rhombohedral scandium gallium aluminum nitride (Sc$_3$GaAlN$_5$) (space group R3m, No. 160), +1.5% uniaxial strain parallel to [0001]
functional: PBEsol
lowest optical phonon at the zone centre (negative if imaginary): 57.85 cm⁻¹
mean electronic relative permittivity: 6.451
long-wavelength refractive index (mean over directions): 2.540
birefringence (extraordinary less ordinary index): -0.063

BeCN2 (space group I-4m2), +2% uniaxial strain along [001], other dimensions held
functional: PBEsol
lowest optical phonon at the zone centre (negative if imaginary): 354.6 cm⁻¹

CuGeTe (space group Pmn21)
functional: PET-MAD-S 1.6 (machine-learned potential)
lowest optical phonon at the zone centre (negative if imaginary): 66.24 cm⁻¹

rhombohedral lutetium indium selenide (LuInSe$_2$) (space group R3m, No. 160)
functional: HSE06
lowest optical phonon at the zone centre (negative if imaginary): 39.11 cm⁻¹

orthorhombic magnesium aluminum oxide (Mg$_2$Al$_2$O$_5$) (space group Ima2, No. 46)
functional: r²SCAN
lowest optical phonon at the zone centre (negative if imaginary): -216.5 cm⁻¹
mean electronic relative permittivity: 2.993
long-wavelength refractive index (mean over directions): 1.730

trigonal SnPAsO$_6$ (space group P312, No. 149), lattice parameters set to SnVAsO$_6$ values
functional: HSE06
lowest optical phonon at the zone centre (negative if imaginary): 101.8 cm⁻¹

orthorhombic cadmium zinc selenide (CdZnSe$_2$) (space group Pmn2$_1$, No. 31)
functional: r²SCAN
lowest optical phonon at the zone centre (negative if imaginary): 35.43 cm⁻¹
mean lattice thermal conductivity at 300 K: 5.243 W/(m K)
mean lattice thermal conductivity at 300 K with a single isotope of each element: 5.353 W/(m K)

orthorhombic intermetallic Ti$_5$Cu (space group Cmmm, No. 65)
functional: HISS
lowest optical phonon at the zone centre (negative if imaginary): 109.1 cm⁻¹

RbCdGaBr6 (space group P312), on the lattice of RbCdInBr6
functional: r²SCAN
lowest optical phonon at the zone centre (negative if imaginary): 36.32 cm⁻¹
mean electronic relative permittivity: 3.035
long-wavelength refractive index (mean over directions): 1.742
birefringence (extraordinary less ordinary index): -0.175

Sr2CoAuP2 (space group P-6m2)
functional: PBEsol
lowest optical phonon at the zone centre (negative if imaginary): 69.70 cm⁻¹

tetragonal cadmium mercury sulfide (CdHgS$_2$) (space group P$\bar{4}$m2, No. 115), at 8 gigapascals
functional: Stillinger-Weber (force field)
lowest optical phonon at the zone centre (negative if imaginary): 60.50 cm⁻¹

L12 TiPt3 (space group Pm-3m), at 12 GPa
functional: MEAM (force field)
lowest optical phonon at the zone centre (negative if imaginary): 138.9 cm⁻¹